First-principles data

Task: estimate the RPBE result for Cl diffusion along the Σ7 (111) twist grain boundary in fcc Cu (remark: the same calculation in r2SCAN missed its lab check).
Answer: segregation energy, E_seg, with respect to the most stable bulk site in Cu (negative for attraction) -0.50 eV

Task: estimate the RPBE result for Sn diffusion along the coincidence interface between Cu (111) and the N-terminated (0001) face of WC-type TaN (matched at 4:3 surface cells, rotated by 30°, TaN strained by -0.6% and -0.6%) (remark: the same calculation in r2SCAN missed its lab check; an idealized interface).
Answer: segregation energy, E_seg, with respect to the most stable bulk site in Cu (negative for attraction) -0.10 eV

Q: What does PBEsol give for Cl diffusion along the coincidence interface between Cu (111) and Ru (0001) (matched at 13:12 surface cells, rotated by 16.1°, Ru strained by -2.7% and -2.7%) (remark: the same calculation in r2SCAN missed its lab check; an idealized interface)?
A: The segregation energy, E_seg, with respect to the most stable bulk site in Cu (negative for attraction) is -0.45 eV.

Task: estimate the PBEsol result for indium diffusion along the coincidence-site-lattice interface between copper (111) and titanium-terminated TiN(111) (matched at 4:3 surface cells, rotated by 30°, TiN strained by -2.4% and -2.4%) (remark: the same calculation in r2SCAN missed its lab check; an idealized interface; may depend on the cell's width).
Answer: segregation energy, E_seg, with respect to the most stable bulk site in Cu (negative for attraction) -0.18 eV